Within a mean-field microkinetic model on optB88-vdW//rev-vdW-DF2 (worse than guessing on published processes), a thermal ALD recipe for PtSi (pulse order: PtF6, SiCl4, H2) on PtSi(011) with Si surface termination (b < a < c cell) (doses: 10 Pa for 2 s then 100 Pa for 10 s then 100 Pa for 10 s, with 5 s purges) (remark: this model missed its lab check; saturation is unsure, as dense layers rebuild the surface; no growth of PtSi; that may be false, as this functional puts deposition too far uphill; not yet steady; a gap in growth may be false, as a full layer can jam in the model) is found to have a net Pt atom uptake per ALD cycle at 300 °C of -0.0089 atoms/nm² and a net Si atom uptake per ALD cycle at 300 °C of -0.0090 atoms/nm².